First-principles data

Calculations on Ca2GeSe4 [#40] with DFT (PBEsol) yield a volume of 25.6 Å³ per atom.
Calculations on PtAu2Al [#140] with BEEF-vdW yield a volume of 16.8 Å³ per atom.